Calculated properties

| Crystal | Space group | System | Theory | Remark | Formation energy [eV] |
|---|---|---|---|---|---|
| Mo3ReS6Se2 | Pmm2 | neutral Mo vacancy (next to 2 S and 4 Se), 24-atom cell, from the pure elements | vdW-DF | doubtful: it includes the strain energy of another functional's geometry | 4.44 |